Calculated properties

Calculations on the (111) facet of CdCs$_2$GeTe$_4$ (C2/c) with r2SCAN+rVV10 yield a specific surface energy of 0.23 J m-2.

With r2SCAN meta-GGA, we obtain for the (11-23) facet of ordered Ga$_{0.25}$Al$_{0.75}$As (R3m) a specific surface energy of 0.99 J m-2.

With r2SCAN meta-GGA, we obtain for the (100) facet of aluminum arsenide (Pbam) a specific surface energy of 0.67 J m-2.

Calculations on the (112) facet of TiGeO$_4$ (I-4) with r2SCAN meta-GGA (remark: perhaps lowered by a distortion) yield a specific surface energy of 0.93 J m-2.